DFT results

GaIrHf (#216) / r2SCAN / mean nearest-neighbour distance: 2.657 Å / lattice parameter a: 6.136 Å / average nearest-neighbor distance at the 4-coordinate Ga site: 2.657 Å